Calculated properties

With DFT-PBEsol, we obtain for a (11-20) slab of ordered Sc0.5In0.5N (R-3m, No. 166) (6.5 Å film) a surface energy of 2.1 J/m².